DFT results

Compound & System & Theory & Remark & Harmonic wavenumber [cm-1] \\
\hline
α-cristobalite SiO2(101) surface with 4.9 single silanol groups per nm² & band of the bend of CH bonded to two C and Ru (mixed with the wag of CH2 bonded to two C; the 2nd highest in wavenumber of 8 such; one mode per cell) at the reacting site after the step Ru(chd)(CO)3 → Ru(chd)(CO)2* + CO (chd = 1,3-cyclohexadiene), A_cell = 1.6 nm² & rev-vdW-DF2 & such values missed their lab check in r2SCAN+rVV10; the product may have lower forms & 1312 \\